Calculated properties

## SrCu4Al8 in I4/mmm
r²SCAN results
plasma frequency: 4.63 eV
rms Fermi velocity: 7.57 ×10⁵ m/s
resistivity times mean free path: 18.5 ×10⁻¹⁶ Ω m²
lowest plasma frequency: 4.56 eV
highest plasma frequency: 4.66 eV
resistivity times mean free path along best axis: 18.2 ×10⁻¹⁶ Ω m²

## Co3NiPt12 in P4/mmm
r²SCAN results
nearest neighbours (Co–Pt): 2.72 Å
nearest neighbours (Ni–Pt): 2.73 Å
nearest neighbours (Pt–Pt): 2.73 Å

## C12H13Br2OP in Cc
HSE results
computed band gap: 4.53 eV

## ThP<sub>2</sub> in Pnma, orthorhombic
r²SCAN results
plasma frequency: 1.04 eV
rms Fermi velocity: 3.11 ×10⁵ m/s
resistivity times mean free path: 157 ×10⁻¹⁶ Ω m²
lowest plasma frequency: 0.72 eV
highest plasma frequency: 1.23 eV
resistivity times mean free path along best axis: 112 ×10⁻¹⁶ Ω m²

## TaAgAl in P21/m
r²SCAN results
computed band gap with spin-orbit coupling: 0.00 eV

## RhRuSr<sub>2</sub>Si<sub>2</sub> in P-4m2, tetragonal
r²SCAN results
energy of formation: -0.76 eV per atom

## MnDy<sub>2</sub>BaO<sub>5</sub> in Pnma, orthorhombic
r²SCAN+U results
electron mass (along c): 0.81 m_e
electron mass (along b): 1.1 m_e

## Zr4CoSi in P4/mcc
r²SCAN results
site moments (Zr): 0.08 μB
site moments (Co): -0.59 μB

## Sn<sub>5</sub>SrCl<sub>12</sub> in C2/m, monoclinic
r²SCAN+rVV10 results
mean Bader charge (Sr): 1.63 e
mean Bader charge (Sn): 1.35 e
mean Bader charge (Cl): -0.70 e

## C<sub>14</sub>H<sub>14</sub>BrN in P-1, triclinic
r²SCAN+rVV10 results
energy above hull: 226 meV/atom
cohesive energy: 4.90 eV/atom
density: 1.63 g/cm³

## S<sub>4</sub>At<sub>2</sub>O<sub>15</sub> in P1, triclinic
r²SCAN+rVV10 results
energy of formation: -1.08 eV per atom

## CaZn3Al4 in P4/mmm
r²SCAN results
absorption of a small sphere in water (400 to 700 nm): 8.6 μm²/μm³
absorption of a small sphere in water (700 to 1350 nm): 6.2 μm²/μm³

## ZnCuIrLa in R3m, rhombohedral
r²SCAN results
interband ε2 (0.5 eV): 66
interband ε2 (0.75 eV): 47
interband ε2 (1 eV): 27
interband ε2 (1.25 eV): 23
interband ε2 (1.5 eV): 25
interband ε2 (2 eV): 21

## C<sub>10</sub>H<sub>10</sub>Cl<sub>2</sub>N<sub>2</sub>O<sub>2</sub> in P2<sub>1</sub>, monoclinic
r²SCAN + spin-orbit coupling results
r2SCAN gap with the coupling: 2.41 eV

## K2Tl3Br5 in C2/m
r²SCAN+rVV10 shifted to the HSE06 gap results
refractive index at 589 nm (along b): 1.96
refractive index at 589 nm (nearly perpendicular to the ab plane): 2.07
refractive index at 589 nm (at 5° from a): 2.13

## Sn<sub>3</sub>Rh<sub>4</sub>La<sub>2</sub>Ca in P-4m2, tetragonal
r²SCAN results
volume: 22.3 Å³ per atom

## IrMnTiSi in F-43m, cubic
r²SCAN results
mean Bader basin volume (Ti): 8.4 Å³
mean Bader basin volume (Mn): 11.4 Å³
mean Bader basin volume (Ir): 19.6 Å³
mean Bader basin volume (Si): 11.4 Å³

## AgNiF3 in Cmcm
r²SCAN+U results
Curie Weiss temperature: -46 K

## AgAcO<sub>2</sub> in P6<sub>3</sub>/mmc, hexagonal
r²SCAN results
bulk modulus: 90 GPa

## Hg<sub>2</sub>MgNaF<sub>8</sub> in C2/m, monoclinic
r²SCAN results
sizes of spin moments (with spin-orbit coupling, Hg): 0.17 μB
net spin moment (with spin-orbit coupling): 0.97 μB per formula unit

## Pu2Se3 in Pnma
r²SCAN+rVV10 results
states at the Fermi level per eV per atom of its element (Pu 6d): 0.008
states at the Fermi level per eV per atom of its element (Pu 5f): 0.11
states at the Fermi level per eV per atom of its element (Se 4p): 0.003

## Rh<sub>2</sub>BiBa<sub>3</sub>O<sub>9</sub> in P-3m1, trigonal
r²SCAN results
field gradient Vzz (Bi): -1.36 ×10²¹ V/m²
field gradient's asymmetry (Bi): 0.00
quadrupole coupling size (Bi): 13.8 MHz
highest NQR line (Bi): 2.31 MHz
field gradient Vzz (Rh): -0.31 ×10²¹ V/m²
field gradient's asymmetry (Rh): 0.00

## Rh<sub>2</sub>PdTe<sub>4</sub> in C2/m, monoclinic
HSE results
computed band gap: 0.00 eV

## InZnIr<sub>2</sub> in Fm-3m, cubic
r²SCAN results
absorption of a small sphere in water (400 to 700 nm): 18 μm²/μm³
absorption of a small sphere in water (700 to 1350 nm): 8.1 μm²/μm³